Calculated properties

formula & space group & functional & remark & highest Γ-point phonon frequency [1/cm] \\
\hline
NbCo$_2$Pb & No. 225 & DFT (PBEsol) & without LO-TO splitting & 173 \\